First-principles data

## m-zirconium(IV) oxide, substitutional magnesium impurity at the zirconium site complexed with a substitutional carbon impurity at the oxygen site, charge 0, spin 1, on the O site with 3 Zr at a mean 2.09 Å, about C1 symmetry, nucleus: Zr with 6 O at 2.11 to 2.20 Å and 1 C at 2.36 Å, 2.36 Å from the atom with the most spin
HSE06 results
remark: the isotropic part is numerically unsure by about 3 MHz; the isotropic part lacks core polarization
smallest-magnitude principal value of the ⁹¹Zr hyperfine tensor: -26.0 MHz
intermediate-magnitude principal value of the ⁹¹Zr hyperfine tensor: -28.1 MHz
largest-magnitude principal value of the ⁹¹Zr hyperfine tensor: -43.3 MHz

## α-cristobalite SiO2(101) with 4.9 single silanols per nm², reaction O-SiH3* + MeOH → O-SiH2(OMe)* + H2 (co-reactant's ligand exchange; following O-H* + SiH3(NiPr2) → O-SiH3* + HNiPr2; the grafted Si is bonded to one O of the surface), 1.63 nm² cell
transition-state theory on HSE06-D3(BJ)//r2SCAN+rVV10 results
remark: r2SCAN+rVV10 missed its lab check on barriers; a higher saddle may lie on the way
common logarithm of the rate coefficient in s⁻¹ for reaction from the adsorbed state at T = 300 °C: -1.1
common logarithm of the rate coefficient in s⁻¹ for reaction from the adsorbed state at T = 400 °C: 0.5

## MoO2(acac)2 adsorbed on Mo(321) precovered with 5.4 Al per nm², 1.67 nm² cell, acac: acetylacetonate
rev-vdW-DF2 results
nearest-neighbour O_ads–Al_surf distance: 1.80 Å
C–H bond length in the adsorbate: 1.17 Å
longest intra-adsorbate C-C bond length: 1.50 Å
largest Mo-O bond length inside the adsorbate: 2.15 Å
largest C-O bond length inside the adsorbate: 1.41 Å

## 4H-carborundum [P6_3mc], carbon interstitial complexed with a substitutional arsenic impurity at the silicon site, 4H host, defect with charge 0 and Cs point-group symmetry
RPBE at r2SCAN's lattice results
C–C bond length at the defect: 1.406 Å

## amorphous ZrB2 with one Zr atom replaced by La, sample mean, one value per site
PBEsol on r2SCAN geometries results
remark: not checked against measurements; a learned potential made the glass; sites were chosen for an easy hop of the host's atom
E_b(solute–V_Zr), neighbouring pair, positive for attraction: 0.52 eV
migration barrier into a neighboring Zr vacancy: 0.61 eV
activation energy offset from zirconium self-diffusion by vacancy hopping (migration energy difference minus vacancy binding energy): -1.53 eV

## amorphous Ta2O5 with a surface OH concentration of 4.7 per nm², reaction O-Zr(NMe2)3* + H2O → O-Zr(NMe2)2(OH)* + HNMe2 (co-reactant's ligand exchange; following O-H* + Zr(NMe2)4 → O-Zr(NMe2)3* + HNMe2; the grafted Zr is bonded to two O and one OH of the surface), 1.27 nm² supercell
rev-vdW-DF2//r2SCAN+rVV10 results
remark: r2SCAN+rVV10 missed its lab check on barriers; a higher saddle may lie on the way; one patch of a glass that a learned potential made; other bonds change too; the reference surface relaxed to a lower form; the starting fragment isn't quite the equation's
backward barrier from the adsorbed products: 1.71 eV
energetic span of the reaction path, desorption included (largest rise from any state to a later one): 0.81 eV

## the gas-phase abstraction AlCl3 + GeH3 → AlCl2 + GeH3Cl
transition-state theory with Eckart tunneling on r2SCAN-D4//ωB97X-D3(BJ) results
log10(k_∞/cm³ molecule⁻¹ s⁻¹) at 100 °C: -19.8
log10(k_∞/cm³ molecule⁻¹ s⁻¹) at 200 °C: -18.1
log10(k_∞/cm³ molecule⁻¹ s⁻¹) at 300 °C: -17.1
log10(k_∞/cm³ molecule⁻¹ s⁻¹) at 400 °C: -16.4

## aqueous conversion of [Te(C4H4O6)(OH)2] (seesaw, singlet, ligand bound by 1 alcohol O and 1 carboxyl O, protonated at alcohol O and carboxyl O) to [Te(C4H4O6)(OH)2(H2O)] (square pyramidal, singlet, ligand bound by 1 alcohol O and 1 carboxyl O, protonated at alcohol O and carboxyl O), balanced by liquid water; ligand, in any protonation state: L-tartrate
r2SCAN-D4/SMD//B3LYP-D4 with no outer waters results
remark: not checked against measurements
standard Gibbs energy difference (products − reactants) at 25 °C: 8.8 kJ/mol

## the reaction CH3CH2I* → CH2CH2I* + H* on Rh(111) precovered with 9.9 CO per nm², 1.01 nm² cell
RPBE//rev-vdW-DF2 results
remark: not checked against measurements
reaction energy with each species adsorbed separately: 1.51 eV

## wet-etch step in which aqueous F⁻ breaks the W-O bond of the WO3 cluster model WO2(OH)-OWO2OH, +1 explicit H₂O, etchant 1 mol/L, metal coordinates the incoming group first
r2SCAN-D4/SMD//B3LYP-D4 results
remark: this method missed its lab check; includes the metal's uptake of water; the metal may hold too few waters; with so few waters the separated reactants lie too high, so the etchant seems too reactive; forms with a further bridge, which can be much lower, were left out
Gibbs energy change ΔG for forming the prereaction complex from the separated reactants at 25 °C: -74.1 kJ/mol
G(TS1) − G(separated reactants) for W–F bond formation with H transfer at 25 °C: -65.4 kJ/mol
Gibbs free energy change from the separated reactants to the bond-intact intermediate bearing a new non-water ligand on the metal center at 25 °C: -109.4 kJ/mol
G_rel of the product complex (25 °C, reference: infinitely separated reactants): -75.6 kJ/mol

## the gas-phase oxidative addition IrCp + HI → IrHCpI
ωB97X-D3(BJ) results
Hirshfeld partial charge on the Ir atom of the first reactant: 0.05 e
I–H bond length (reacting bond, second reactant): 1.61 Å
Mayer bond order (MBO) of the reactive I–H bond in the second reactant: 0.99
Hirshfeld charge on I in the second reactant: -0.06 e

## the reaction SiHCl3* → SiCl3* + H* on Si-terminated Mo3Si(110) precovered with 3.7 PF3 per nm², 1.35 nm² cell
r2SCAN+rVV10//rev-vdW-DF2 results
remark: the same calculation in rev-vdW-DF2 missed its lab check on clean surfaces' barriers; any barrier to entering the layer is left out
transition-state energy relative to the gas-phase reactant: -0.15 eV

## (Ca, Nb)-codoped w-GaN with Ca on 16.7% and Nb on 8.33% of cation sites, 0 GPa, one Ga36Ca8Nb4N48 quasirandom supercell, spatially uniform +P to −P switching through P6_3/mmc
PBEsol results
remark: not checked against measurements
activation barrier for ferroelectric switching: 294.3 meV per formula unit
energy offset of the reversed-polarization state from the starting state, without dopant migration: 15.6 meV per formula unit
P_s along c (ΔP/2): 122.7 μC/cm²

## monoclinic HfO2 [P21/c], Ca on Hf's site next to interstitial H, charge 0, spin 1/2, about C1 symmetry, nucleus: Hf with 7 O at 2.04 to 2.24 Å, 3.45 Å from the atom with the most spin, mean of 2 alike
HSE06 results
remark: this charge is never the stable one; the isotropic part lacks core polarization
isotropic hyperfine coupling constant of ¹⁷⁷Hf: -7.94 MHz
¹⁷⁷Hf dipolar HFC A_dip (A∥ = A_iso + 2A_dip): 0.40 MHz

## F dopant at the O site of amorphous Ga-Zn-O with cation ratio Ga:Zn = 2:1, O site, first coordination shell in the undefected structure: 3 Ga at 1.86, 1.92, 2.02 Å
HSE06 (relaxed in HSE06) results
remark: a learned potential made the glass; not checked against measurements; one site in one model
Fermi level, counted upwards from the conduction band minimum, at which the ion takes two electrons and parts into a neutral O vacancy and a distant ion (charge +1): 0.27 eV

## Ge(100)-2×1 with the dangling bond of every dimer atom saturated by one H, etch step (*Ge)2(*GeH)Ge• + Cl2(g) → (*Ge)2(*GeH)GeCl + Cl(g) (the dangling bond taking Cl from Cl2), cell area 1.28 nm²
HSE06-D3(BJ)//r2SCAN+rVV10 results
remark: not checked against measurements; other bonds change too; without the halogen atom's spin-orbit coupling
relative energy of the separated products (separated reactants = 0): -1.20 eV
reaction energy from separated reactants to adsorbed products: -2.80 eV

## fluorinated β-Ga2O3(010) with 2.9 terminal F/nm² and 8.7 bridging F/nm², C atom (in C3H9Si; bonded to 3 H and Si; one of 3 alike) of reacted SiMe3Cl (split into C3H9Si (on F) and Cl (on Ga)), θ = 0.73 nm⁻²
r2SCAN+rVV10 results
remark: the surface is metastable, as it has a lower form; other products may be lower
length of the C–H bond: 1.09 Å
length of the C–Si bond: 1.84 Å
vertical position with respect to the top non-H surface atom prior to adsorption: 2.2 Å

## α-aluminum(III) oxide, hydrogen interstitial complexed with a substitutional hafnium impurity at the aluminum site, total spin moment of 1 μB in the +1 charge state and 0 μB in the 0 charge state
HISS results
remark: one charge is never the lowest (negative U); such values missed their lab check
relaxation energy in charge state +1, from the equilibrium geometry of charge state 0: 1.87 eV
Huang–Rhys factor S for relaxation in charge state +1 from the geometry of charge state 0: 34
energy of the effective phonon mode at charge +1, 1D configuration coordinate for the +1/0 transition: 48 meV
relaxation energy in charge state 0, from the equilibrium geometry of charge state +1: 1.91 eV
Huang–Rhys factor S for relaxation in charge state 0 from the geometry of charge state +1: 34
energy of the effective phonon mode at charge 0, 1D configuration coordinate for the +1/0 transition: 50 meV

## amorphous Ga-Zn oxide (Ga:Zn = 1:1), O atom (neighbours Ga at 1.84 Å (which has 4 O), Zn at 1.98 Å (4 O), Zn at 2.02 Å (3 O), Zn at 2.08 Å (5 O); 3.36 Å from the defect) at an O vacancy holding one H (charge 0; as H on metal; the missing O was bonded to 1 Ga and 3 Zn; nearest metals Zn at 1.8 Å, Ga at 1.9 Å, Zn at 1.9 Å, Zn at 2.0 Å and Zn at 3.7 Å)
r2SCAN results
remark: not checked against measurements; a learned potential made the glass; it may ionize in a larger cell; this form is never the stable one in HSE06
¹⁷O isotropic hfcc: -51.8 MHz
¹⁷O HFC tensor principal value of least magnitude: -44.3 MHz
principal ¹⁷O HFCC (middle in magnitude): -44.5 MHz
principal value of A(¹⁷O) with the largest magnitude: -66.5 MHz

## initially bare rutile GeO2(110), after replacing 5.6 O per nm² by S, reaction O(surface) + 1/2 S2(g) → S(surface) + 1/2 O2(g), 1.07 nm² supercell
RPBE//r2SCAN+rVV10 results
remark: not checked against measurements; a rebuilt layer, which a real surface needn't reach; sensitive to the slab's thickness
cumulative average reaction energy up to this coverage, starting from zero: 1.61 eV

## gaseous GaH2(OSiMe3), name: dihydrido(trimethylsiloxo)gallium
binary-encounter-Bethe (BEB) theory on Hartree-Fock orbitals with an ωB97M-V threshold results
remark: this method missed its lab check
σ_max (total electron-impact ionization): 16.9 Å²

## N diffusion along the coincidence interface of Cu(111) with Ta-terminated trigonal Ta2N(0001), domain-matched at 13:9 surface unit cells, 13.9° twist, Ta2N carrying strains of -1.2% and -1.2%
r2SCAN results
remark: this method missed its lab check; an idealized interface; some host atoms leave their sites in the lowest form
energy of the N interstitial relative to the lowest-energy N configuration there: 0.00 eV

## H transfer from adsorbed C2H5 to the Mo/Si-terminated tetragonal MoSi2(110) surface to give C2H4* and H*
harmonic transition-state theory on RPBE//rev-vdW-DF2 results
log10(k_f/s⁻¹) at 200 °C: 5.6
log10(k_f/s⁻¹) at 300 °C: 6.9
log10(k_f/s⁻¹) at 400 °C: 7.7
base-10 logarithm of the per-site reverse rate constant in s⁻¹ at 300 °C and unit coverages: 7.8

## orthorhombic Hf0.5Zr0.5O2 capacitor with TiN(111) electrodes and an excess of 5.6 oxygen atoms per nm², Ti atom (bonded to 1 C at 2.09 Å and 5 N at 2.10 to 2.17 Å; bonded to the added C; 2.3 Å into the electrode from the electrode's outer plane that the polarization points towards) at C on N's site (1.1 Å into the electrode from the electrode's outer plane that the polarization points towards) in a stack
PBEsol ΔSCF on r2SCAN geometries results
remark: atoms' shifts narrowly missed their lab check; one small model of the interface; the oxide has a head-to-head domain wall
Ti 2p CLS vs. the same atom with the defect absent: -0.10 eV
Ti 2p binding-energy shift excluding final-state screening, vs. the same atom with no defect: -0.17 eV
core-hole screening contribution to the Ti 2p shift with respect to the same atom in the absence of the defect: 0.07 eV

## a-GaZnO (Ga:Zn = 1:5), O atom (bonded to 4 Zn; 2.84 Å from the defect) at interstitial H (charge +1; as a hydroxyl; nearest metals Zn at 2.4 Å, Zn at 2.5 Å, Zn at 2.5 Å, Zn at 2.6 Å and Zn at 2.6 Å)
LAK on r2SCAN geometries results
remark: such values missed their lab check; a learned potential made the glass
¹⁷O QCC (C_Q): -1.11 MHz

## oxidation of the Si–Si bond in the silicon cluster model SiH2(SiH3)-SiH3 by HO2⁻ in aqueous solution, microsolvated with 1 extra H2O, 1 mol·L⁻¹ etchant, oxidation in several steps
r2SCAN-D4/SMD//B3LYP-D4 results
remark: this method missed its lab check; with so few waters the barrier may be far off
ΔG‡ at 25 °C (maximum rise in G from the reactants or any prior minimum): 25.1 kJ/mol
base-10 logarithm of the per-bond Eyring rate in s⁻¹ at 25 °C and an etchant concentration of 1 mol L⁻¹: 8.4

## monoclinic ScAl7N8 [Cm], substitutional gold impurity at the scandium site, ordered alloy
HSE06 results
spectral width of the emission at T = 300 K (h⁺ capture, initial q = -2): 0.50 eV

## threefold-coordinated C adatom atop a second-layer C, bonded to three Si and carrying a dangling bond, near the SiO2/4H-SiC interface on the polar faces, 0.5 Å into the amorphous SiO2 from interface 1, the Si face, (0001), of 4H-SiC against SiO2, total charge 0, reaction: among the atoms of C• + H2O, a step that breaks Si-C and O-H and forms C-H
LC-ωPBE results
remark: one path at one site in one model; a more direct path may be much lower; not checked against measurements
E_TS − E(DB⁰) − E(H2O, gas): 0.12 eV

## Si0.5Ge0.5(100)-2×1 with one H saturating the dangling bond of each dimer atom, etch step F2(g) → F (on a further Si) + F (on the site's own Ge), with the surface's Si-Ge and Ge-Si parted, and Si-Ge formed (the first reaction of F2 near the Ge-Ge back bond of (*Ge)(*Si)(*SiH)GeH), at a site with one Ge that starts bonded to H at 1.54, Si at 2.40, Si at 2.46 and Ge at 2.44 Å, 1.22 nm² cell
RPBE//r2SCAN+rVV10 results
remark: not checked against measurements; one random arrangement of the alloy
reaction energy from separated reactants to product: -5.33 eV

## (Ca, Hf)-codoped w-GaN with Ca on 16.7% and Hf on 16.7% of cation sites, uniform switching path through layered-hexagonal, (0001) film, ε_biax = +2%, one quasirandom Ga32Ca8Hf8N48 cell
r2SCAN results
remark: not checked against measurements
activation barrier for ferroelectric switching: 256.7 meV per formula unit
energy offset of the reversed-polarization state from the starting state, without dopant migration: -0.9 meV per formula unit
P_s along c (ΔP/2): 104.5 μC/cm²

## rhombohedral ZnInGaO4 (IGZO) [R3m], substitutional lead impurity at the zinc site, modeled as ordered, charge state q = +2
HSE06 results
remark: its small supercell probably lowers the symmetry
minimum principal value of the onsite force-constant tensor Φ_ii of the lead atom: 25.0 eV/Å²
Pb self-force constant in the principal direction of intermediate stiffness: 25.1 eV/Å²
on-site IFC of Pb (stiffest axis): 25.2 eV/Å²

## rock-salt lead monoselenide [Fm-3m], sodium interstitial, μ_i = μ_i(pure element) for every species
r2SCAN+rVV10 with HSE06 band edges results
remark: a lower state may be missing; not checked against measurements
defect formation enthalpy with the Fermi energy at midgap: -0.30 eV
defect charge state q (E_F at midgap): 1 e